DFT results

Task: estimate the PBEsol result for the (001) facet of BaMoO$_{4}$ (barium molybdate) [P2$_{1}$/m] (t$_{film}$ = 7.5 Å).
Answer: ionization potential 5.90 eV

Task: estimate the mBEEF result for an In$_{2}$GaAsSb$_{2}$(100) slab [I$\bar{4}$m2] (t$_{film}$ = 8.8 Å).
Answer: ionization potential 4.90 eV